First-principles data

According to r2SCAN, LuFeH5 (Cmcm) has a me*[001] of 0.95 m_e, an electron effective mass along b of 2.5 m_e and a me* along a of 3.9 m_e.